| Crystal | Case | Method | Remark | log10 of the fractional coverage of physisorbed or chemisorbed intact molecules in equilibrium with the gas at 250 °C, not counting reactions |
|---|---|---|---|---|
| amorphous SiO2 surface with an OH density of 4.1 nm⁻² | HfCl4 adsorbed on a full inhibitor layer of trimethoxy(phenyl)silane (bound by SiPh(OMe)3 + H* → SiC8H11O2* + CH4O; 2.1 per nm²), less one molecule per cell,, 10 Pa gas pressure, 1.45 nm² cell | transition-state theory on rev-vdW-DF2//r²SCAN+rVV10 | not checked against measurements; one patch of a glass that a learned potential made; the reference layer relaxed to a lower form; the slab has a lower form; with estimated vibrations | -2.5 |